amorphous In-Ga-Zn oxide (In:Ga:Zn = 3:1:1), O atom (bonded to 1 In and 2 Ga; 3.82 Å from the defect) at interstitial H (charge -1; as a hydroxyl; nearest metals Ga at 2.5 Å, In at 2.7 Å, Ga at 2.7 Å, In at 2.9 Å and Ga at 3.1 Å)
functional: r2SCAN
remark: such values missed their lab check; a learned potential made the glass; it may ionize in a larger cell; metals trap two of the electrons, and in HSE06 such forms are almost never as stable as charge +1; includes a lasting rearrangement of the glass
¹⁷O quadrupole coupling C_Q (eQV_zz/h): 4.56 MHz
η$_{Q}$: 0.84

amorphous oxide with a metal composition of In:Ga:Zn = 2:1:2, O atom (bonded to 2 In and 2 Zn; 3.22 Å from the defect) (the higher in coupling of 2 such) at an O vacancy holding two H (charge 0; as two H on metals; the missing O was bonded to 2 In and 1 Zn; nearest metals Zn at 2.0 Å, In at 2.1 Å, Zn at 2.9 Å, In at 3.1 Å and Zn at 3.4 Å)
functional: HSE06 on r2SCAN geometries
remark: such values missed their lab check; a learned potential made the glass; includes a lasting rearrangement of the glass
¹⁷O quadrupole coupling C_Q (eQV_zz/h): 3.80 MHz

non-crystalline Ga-Zn oxide of metal composition Ga:Zn = 1:2, O atom (bonded to 3 Zn; 2.06 Å from the defect) at interstitial H (charge -1; as a hydroxyl; nearest metals Zn at 2.4 Å, Zn at 2.4 Å, Zn at 2.7 Å, Zn at 2.9 Å and Ga at 3.3 Å)
functional: HSE06 on r2SCAN geometries
remark: such values missed their lab check; a learned potential made the glass; metals trap two of the electrons, and in HSE06 such forms are almost never as stable as charge +1; includes a lasting rearrangement of the glass
¹⁷O quadrupole coupling C_Q (eQV_zz/h): 3.59 MHz

non-crystalline In-Zn oxide of metal composition In:Zn = 1:3, O atom (bonded to 1 In and 3 Zn; 3.17 Å from the defect) at an O vacancy holding one H (charge -1; as H on metal; the missing O was bonded to 2 In and 2 Zn; nearest metals Zn at 2.1 Å, In at 2.2 Å, In at 2.3 Å, Zn at 2.8 Å and Zn at 3.0 Å)
functional: LAK on r2SCAN geometries
remark: such values missed their lab check; a learned potential made the glass; it may ionize in a larger cell; metals trap two of the electrons, and in HSE06 such forms are almost never as stable as charge +1; the sign means little, as η is near 1
¹⁷O quadrupole coupling C_Q (eQV_zz/h): 2.13 MHz

non-crystalline In-Ga oxide of metal composition In:Ga = 1:5, O atom (bonded to 3 Ga; 3.17 Å from the defect) at an O vacancy with one H 3.2 Å away (charge -1; as H on metal; the missing O was bonded to 3 Ga; the metals nearest to the vacant site are Ga at 1.6 Å, In at 1.8 Å, Ga at 2.1 Å, Ga at 3.1 Å and Ga at 3.4 Å)
functional: r2SCAN
remark: such values missed their lab check; a learned potential made the glass; metals trap two of the electrons, and in HSE06 such forms are almost never as stable as charge +1
¹⁷O quadrupole coupling C_Q (eQV_zz/h): 6.15 MHz
η$_{Q}$: 0.04

non-crystalline In-Ga oxide of metal composition In:Ga = 3:1, O atom (bonded to 4 In; 2.61 Å from the defect) at an O vacancy holding two H (charge 0; as two H on metals; the missing O was bonded to 4 In; nearest metals In at 2.2 Å, In at 2.2 Å, In at 2.2 Å, In at 2.4 Å and In at 3.7 Å)
functional: HSE06 on r2SCAN geometries
remark: such values missed their lab check; a learned potential made the glass
¹⁷O quadrupole coupling C_Q (eQV_zz/h): -3.28 MHz

non-crystalline Ga-Zn oxide of metal composition Ga:Zn = 1:5, O atom (bonded to 4 Zn; 3.37 Å from the defect) at an O vacancy holding one H (charge +1; as H on metal; the missing O was bonded to 1 Ga and 2 Zn; nearest metals Zn at 1.7 Å, Zn at 1.9 Å, Ga at 2.4 Å, Zn at 2.8 Å and Zn at 2.8 Å)
functional: HSE06 on r2SCAN geometries
remark: such values missed their lab check; a learned potential made the glass
¹⁷O quadrupole coupling C_Q (eQV_zz/h): 2.17 MHz

non-crystalline In-Zn oxide of metal composition In:Zn = 1:5, O atom (bonded to 1 In and 2 Zn; 2.89 Å from the defect) at interstitial H (charge -1; as H on metal; nearest metals Zn at 1.7 Å, Zn at 1.8 Å, Zn at 2.2 Å, Zn at 2.7 Å and Zn at 2.7 Å)
functional: LAK on r2SCAN geometries
remark: such values missed their lab check; a learned potential made the glass; usually not the lowest form at this charge
¹⁷O quadrupole coupling C_Q (eQV_zz/h): 4.25 MHz

amorphous In-Zn oxide (In:Zn = 2:1), O atom (bonded to 2 In and 2 Zn at 2.00 to 2.09 Å), defect-free, quenched sample 7
functional: LAK on r2SCAN geometries
remark: such values missed their lab check; a learned potential made the glass
¹⁷O quadrupole coupling C_Q (eQV_zz/h): -1.91 MHz

amorphous In-Ga-Zn oxide (In:Ga:Zn = 1:4:1), O atom (neighbours Ga at 1.82 Å (which has 4 O), Ga at 1.93 Å (5 O), In at 2.22 Å (2 O); 3.57 Å from the defect) at an O vacancy holding one H (charge -1; as H on metal; the missing O was bonded to 1 In and 2 Ga; nearest metals Ga at 1.8 Å, Ga at 2.0 Å, In at 2.5 Å, Zn at 3.3 Å and Ga at 3.4 Å)
functional: LAK on r2SCAN geometries
remark: such values missed their lab check; a learned potential made the glass; it may ionize in a larger cell; metals trap two of the electrons, and in HSE06 such forms are almost never as stable as charge +1
¹⁷O quadrupole coupling C_Q (eQV_zz/h): 4.61 MHz
η$_{Q}$: 0.68

amorphous oxide with a metal composition of In:Ga:Zn = 2:3:1, O atom (bonded to 3 Ga; 2.25 Å from the defect) at interstitial H (charge -1; as H on metal; nearest metals Ga at 1.6 Å, Ga at 2.3 Å, Ga at 2.5 Å, Ga at 2.7 Å and Ga at 3.0 Å)
functional: LAK on r2SCAN geometries
remark: such values missed their lab check; a learned potential made the glass; usually not the lowest form at this charge
¹⁷O quadrupole coupling C_Q (eQV_zz/h): 5.14 MHz

non-crystalline Ga-Zn oxide of metal composition Ga:Zn = 2:1, O atom (bonded to 2 Ga and 1 Zn at 1.84 to 1.90 Å), defect-free, quenched sample 7
functional: LAK on r2SCAN geometries
remark: such values missed their lab check; a learned potential made the glass
¹⁷O quadrupole coupling C_Q (eQV_zz/h): 4.96 MHz

non-crystalline In-Ga oxide of metal composition In:Ga = 2:1, O atom (bonded to 1 In and 2 Ga; 3.96 Å from the defect) at interstitial H (charge +1; as a hydroxyl; nearest metals Ga at 2.4 Å, In at 2.6 Å, Ga at 2.7 Å, In at 2.7 Å and Ga at 2.8 Å)
functional: LAK on r2SCAN geometries
remark: such values missed their lab check; a learned potential made the glass
¹⁷O quadrupole coupling C_Q (eQV_zz/h): 5.38 MHz

non-crystalline Ga$_{2}$O$_{3}$, O atom (bonded to 3 Ga; 3.85 Å from the defect) at an O vacancy holding two H (charge 0; as two H on metals; the missing O was bonded to 3 Ga; nearest metals Ga at 1.8 Å, Ga at 1.9 Å, Ga at 2.0 Å, Ga at 2.8 Å and Ga at 3.2 Å)
functional: r2SCAN
remark: such values missed their lab check; a learned potential made the glass
¹⁷O quadrupole coupling C_Q (eQV_zz/h): 4.56 MHz
η$_{Q}$: 0.53

amorphous In-Ga-Zn oxide (In:Ga:Zn = 10:1:1), O atom (bonded to 4 In at 2.09 to 2.28 Å), defect-free, quenched sample 7
functional: LAK on r2SCAN geometries
remark: such values missed their lab check; a learned potential made the glass
¹⁷O quadrupole coupling C_Q (eQV_zz/h): 2.19 MHz

non-crystalline Ga-Zn oxide of metal composition Ga:Zn = 1:1, O atom (bonded to 1 Ga and 2 Zn; 3.15 Å from the defect) at an O vacancy holding one H (charge -1; as H on metal; the missing O was bonded to 1 Ga and 3 Zn; nearest metals Zn at 1.7 Å, Zn at 1.9 Å, Ga at 2.2 Å, Zn at 2.6 Å and Ga at 3.2 Å)
functional: r2SCAN
remark: such values missed their lab check; a learned potential made the glass; metals trap two of the electrons
¹⁷O quadrupole coupling C_Q (eQV_zz/h): 4.67 MHz
η$_{Q}$: 0.73